Sc3CoIn3Ge2 in P-62m by PBEsol+DMFT => largest screened d-shell local moment in the paramagnetic phase 0.121 μB, maximum equal-time d-shell moment 1.391 μB, quasiparticle mass renormalisation 1.079